First-principles data

Crystal  Case  Theory  Remark  Shortest Ni–C distance around Ni (×4) [Å]  Ni–C bond-stretching force constant (4 nearest C neighbours) [eV/Å²]
cubic diamond (carbon)  substitutional Ni, charge +2  DFT-HSE06  from a small supercell, whose images affect the defect strongly  1.76  21.7